DFT results

Calculations on the reaction Si-O + H2 → Si-H + H-O of one molecule with one Si-O bond in phosphosilicate glass with one P to eight Si (modelled as Si32P4O74) (lowest found in a search over such bonds) with r²SCAN on r²SCAN+rVV10 geometries (remark: barely checked against measurements; the glass is a bond-switching model; probably about 0.2 eV too low, to judge by coupled cluster on molecules) yield a transition-state energy (relative to the free gas and the empty glass) of 2.10 eV.
With r²SCAN+rVV10, we obtain for polar orthorhombic (Pca21) ZrO2 ((101) film at 0% biaxial strain) a density of 6.037 g/cm³ and an effective polar phonon frequency of 307 cm-1.
With harmonic transition-state theory on RPBE//rev-vdW-DF2, we obtain for the reaction CH2CH* → CH2C* + H* on Al/Ni-terminated NiAl(110) a log10 of the forward rate constant in s⁻¹ (200 °C) of 8.4, a log10 of the forward rate constant in s⁻¹ (300 °C) of 9.2, a log10 of the forward rate constant in s⁻¹ (400 °C) of 9.9 and a log10 of the backward rate constant in s⁻¹ (300 °C, per site at unit coverages) of 7.7.
Calculations on N bound to the Ni vacancy in NiSi (space group Pnma) (N with 3 Si and 1 Ni neighbors) with PBEsol on rescaled r²SCAN geometries (remark: not checked against measurements) yield a binding energy of interstitial N to the vacancy (positive if they attract, without zero-point energy) of 1.82 eV and a binding energy of interstitial N to the vacancy (positive if they attract, with zero-point energy from r2SCAN) of 1.82 eV.
With ωB97X-D3(BJ), we obtain for the activated complex in the gas-phase abstraction reaction of SiHCl₃ with atomic hydrogen that yields SiCl₃ and H₂ (reaction path with spin multiplicity 2) a Si-H distance (breaking bond) of 1.57 Å, a Si-H Mayer bond order (breaking bond) of 0.75, a H-H distance (forming bond) of 1.19 Å and a H-H Mayer bond order (forming bond) of 0.18.
With a collision-limit estimate on ωB97M-V//PBE0-D3(BJ), we obtain for the gas-phase reaction HfCl3 → HfCl2 + Cl (remark: not checked against measurements; spin-contaminated) a log10 of an upper bound on the high-pressure rate constant in s⁻¹ (200 °C) of -37.8, a log10 of an upper bound on the high-pressure rate constant in s⁻¹ (300 °C) of -28.3 and a log10 of an upper bound on the high-pressure rate constant in s⁻¹ (400 °C) of -21.7.
Calculations on an In atom (bonded to 6 O at 2.06 to 2.45 Å) in amorphous In-Ga-O with In:Ga = 3:1 (quenched, defect-free, sample ID 2) with r²SCAN with semicore states (remark: such values missed their lab check, which had only other elements; a learned potential made the glass) yield a quadrupole coupling C_Q of ¹¹⁵In of -211 MHz.
Calculations on an unsupported (010) nanosheet comprising 5 cationic layers of orthorhombic Pca21-HfO₂ (polar c axis, bare surfaces) with r²SCAN+rVV10 (remark: not checked against measurements; it may have no barrier to the lower form; only metastable; the k-mesh can miss a band edge) yield an electron affinity (from the bulk band edge, face with the higher vacuum level) of 2.83 eV and an electron affinity (from the bulk band edge, face with the lower vacuum level) of 2.76 eV.
Calculations on O_i in a-In-Ga-Zn-O (In:Ga:Zn = 2:1:2) (at a site where it rests at charge 0 as a peroxide ion, with O bonded to Zn at 1.99 Å, Zn at 1.99 Å, and O bonded to Zn at 1.96 Å, In at 2.24 Å, Fermi level at the conduction band minimum, against ½O2) with HSE06 (relaxed in HSE06) (remark: a learned potential made the glass; not checked against measurements, and a related check on crystals missed; one site in one model; the glass itself moved as HSE06 relaxed it) yield a formation energy (charge 0) of 0.44 eV.
Calculations on CO₂ adsorbed on the Al/Co-terminated CoAl(110) surface with rev-vdW-DF2 (remark: this method missed its lab check on binding energies) yield a harmonic free energy of adsorption at 10 Pa (200 °C) of 0.28 eV, a harmonic free energy of adsorption at 10 Pa (300 °C) of 0.53 eV and a harmonic free energy of adsorption at 10 Pa (400 °C) of 0.77 eV.
Calculations on gaseous TiCp(OH) (name: (cyclopentadienyl)(hydroxo)titanium) with ωB97M-V without VV10//ωB97X-D3(BJ) yield a dipole moment of 0.17 D.
With CCSD(T)//ωB97X-D3(BJ), we obtain for the gas-phase ion-pair formation e⁻ + CF2=CFCH=CH2 → CH2CHCFCF⁺ (rearranged) + F⁻ + e⁻ (parent molecule: 1,1,2-trifluoro-1,3-butadiene) (remark: not checked against measurements) a thermochemical threshold energy at 0 K of 9.13 eV.
Calculations on AlN (wurtzite), Ga content 33.3% of cation sites (zero stress, one Al₃₂Ga₁₆N₄₈ special quasirandom structure (SQS), single-domain) with GGA-PBEsol (remark: the same calculation in r2SCAN+rVV10 missed its lab check) yield a piezoelectric constant d33 of 4.4 pm/V, a piezoelectric constant d31 of -2.0 pm/V, a piezoelectric constant d15 of -3.4 pm/V and a piezoelectric constant d33,f of a clamped film (along c) of 3.30 pm/V.
Calculations on a C substitutional on O (CO) in MgO (charge state 0, 2 unpaired spins, defect concentration 1e20 cm⁻³) with r²SCAN + T-matrix and Boltzmann transport (remark: this method missed its lab check; leaves out scattering by the defect's spin or reorientation; the change in the bonds probably reaches beyond the atoms calculated) yield a lattice thermal conductivity at 200 K of 67.6 W/(m K), a lattice thermal conductivity at 400 K of 33.7 W/(m K) and a lattice thermal conductivity at 600 K of 21.8 W/(m K).
Calculations on a Si substitutional on N (SiN) in GaN (net magnetization 1 μB (q = +4), 0 μB (q = +3), metastable geometry for q = +4) with HSE06 (remark: it has rearranged away from the named sites; one charge is never the lowest (negative U); the same atoms are lower as another defect; an unsure charge correction; such energies were too low in their lab check) yield a vertical emission energy if radiative (electron capture at charge +4) of 1.89 eV, a vertical photoionization energy (electron release from charge +3) of 3.21 eV and a vertical photoionization energy (hole release from charge +4) of 1.32 eV.
Calculations on conversion of surface-bound cyclo[CCHCHCHCHCH] to cyclo[CCCHCHCHCH] by O adatoms, with OH* as co-product, on Ru(10-15) with r²SCAN+rVV10//rev-vdW-DF2 (remark: the same calculation in rev-vdW-DF2 missed its lab check) yield an activation barrier from the separately adsorbed reactants of 1.90 eV.